SnGe2SiS5 (space group Cm) | PBE | cell volume per atom 22.4 Å³/atom
ordered GaP₀.₅Sb₀.₅ (space group P4̄m2) | PBEsol | elastic tensor component C44 47.63 GPa | polycrystalline Poisson's ratio ν (Hill average) 0.249 | hardness (Vickers, empirical estimate) 5.872 GPa | longitudinal wave speed cL in a polycrystal 4.809 km/s | S-wave velocity of the polycrystalline material 2.778 km/s | elastic-constant Debye temperature TD 318.0 K
ordered In₀.₇₅Ga₀.₂₅ (space group Cmmm) | r2SCAN (remark: doubtful) | mean magnitude of the group velocity on the Fermi surface 12.02 10⁵ m/s
Co3 Pd1 (space group P6̄m2) | PET-OMat-S (machine-learned potential) | bulk modulus K 179 GPa